HgZnSe2 (P-4m2), Pm order with 67% unlike pairs by RPA@r²SCAN → energy per atom referenced to the R3m atomic arrangement -14.51 meV per atom
Y4RuNi3 (I4/mmm), I4/mmm order with 42% unlike pairs by r²SCAN+rVV10 → density of states N(E) averaged over approximately EF ± 0.4 eV 0.594 states/eV per atom, energy per atom referenced to the P4/mmm atomic arrangement 10.78 meV per atom